Computed values

compound & symmetry & system & functional & remark & result & measured \\
\hline
Li$_2$BaAl$_2$O$_2$N$_2$ & P4$_2$/m & - & r2SCAN & - & theoretical E$_g$ (direct) 3.03 eV & - \\
Fe$_2$MnGe & Cmcm & H interstitial & r2SCAN & - & interstitial hydrogen binding energy 0.00 eV; ΔV on adding one H atom -0.3 Å³; ΔM$_{tot}$ of the cell on adding one H atom -1.08 Bohr magnetons; total moment difference M$_{tot}$(host) − M$_{tot}$(host + one H atom) 1.08 Bohr magnetons & - \\
CaPbN & P4/nmm & - & r2SCAN+rVV10 & - & K$_0$ 42 GPa & - \\
SiC & Pnma & - & r2SCAN & - & CB to CB+1 separation ΔE at the CBM k-point 0.18 eV; smallest energy separation to the next band among states near the valence band maximum 0.00 eV; minimum eigenvalue of the hole effective-mass tensor 0.65 m₀; hole effective mass in the heaviest direction 2.72 m₀; abs(E$_v$↑ − E$_v$↓) 0.00 eV; vertical energy spacing from the valence band edge to the next band below 0.02 eV & SiC (phase not stated): hole mass 1 m_e \\
BaY$_2$O$_4$ & Pnma & - & r2SCAN & - & average volume per atom 15.6 A^3/atom & - \\
MnFe$_3$Si$_4$ & R3 & - & r2SCAN & - & average volume per atom 11.1 A^3/atom & - \\
MnAl35ON35 & P3m1 & - & r2SCAN & - & average volume per atom 10.5 A^3/atom & - \\
LiZr2Zn3 & P4332 & - & r2SCAN, harmonic & - & r2SCAN frequency of the lowest optical mode at Γ (negative values denote imaginary frequencies) 110 cm⁻¹; r2SCAN maximum zone-center phonon frequency without the nonanalytic correction 449 cm⁻¹; ω$_{min}$ at cell-doubling q-points (r2SCAN, negative if imaginary) 65 cm⁻¹; most negative vibrational frequency with the r2SCAN meta-GGA (0 if all frequencies are real) 0 cm⁻¹; highest r2SCAN phonon frequency 449 cm⁻¹; mode-averaged phonon frequency ω$_{avg}$ from the r2SCAN meta-GGA 183 cm⁻¹ & - \\
(11$\bar{2}$0) Tm$_3$Bi$_{13}$O$_{24}$ surface & R3 & - & r2SCAN & perhaps lowered by a distortion & surface formation energy 0.50 J/m² & - \\
Au$_2$Ti$_6$N$_5$ & R$\bar{3}$m & - & r2SCAN & - & enthalpy of formation -1.58 eV atom⁻¹ & - \\
(011) CsCuZrSe$_3$ surface & Cmcm & - & r2SCAN & - & surface formation energy 0.36 J/m² & - \\
Ba$_4$ZrS$_6$ & R$\bar{3}$c & K on the Ba site & the study of a defect (r2SCAN, along one configuration coordinate) & - & width of the acceptor-related luminescence band at room temperature 0.43 eV; Huang–Rhys parameter S of the defect center 23.2 & - \\
(NS$_2$)(AsF$_6$) & C2/m & (11$\bar{1}$) surface & RPBE & - & DFT (RPBE) adsorption energy for H* 0.51 eV & - \\
PbSc$_2$Se$_4$ & Pnma & - & an optimally tuned hybrid (PBE-based) & - & tuned short-range exact-exchange mixing parameter 30.6 %; spread of the Wannier function used for tuning 3.94 Å² & - \\
VAs & P6$_3$/mmc & - & r2SCAN+rVV10 & - & G 67 GPa; Young's modulus of elasticity 168 GPa & - \\
Zn$_4$O(AsO$_4$)$_2$ & P2$_1$/c & - & r2SCAN & - & enthalpy of formation -1.54 eV atom⁻¹ & - \\